monoclinic CsCr₂F₆ (C2/m, no. 12), element: Li | r2SCAN+U | mean binding energy of Li in the voids 1.37 eV per atom | mean voltage on filling with Li 1.37 V | swelling on filling with Li 13.5 % | energy above rivals once filled with Li 93 meV per atom
rhombohedral NiMnF₆ (R3̄, no. 148), element: Li | r2SCAN+U | mean binding energy of Li in the voids 4.42 eV per atom | mean voltage on filling with Li 4.42 V | swelling on filling with Li 10.9 % | Li atoms taken up per formula unit 1 | energy above rivals once filled with Li 53 meV per atom
monoclinic Li₄Fe₃O₈ (C2, no. 5), element: Li | r2SCAN+U | mean binding energy of Li in the voids 4.22 eV per atom | mean voltage on filling with Li 4.22 V | swelling on filling with Li 2.0 % | energy above rivals once filled with Li 19 meV per atom
CrO2 (C2/m), element: Li | r2SCAN+U | mean binding energy of Li in the voids 3.75 eV per atom | mean voltage on filling with Li 3.75 V | swelling on filling with Li 3.2 % | energy above rivals once filled with Li 20 meV per atom | mean voltage of filling it with Li 3.75 V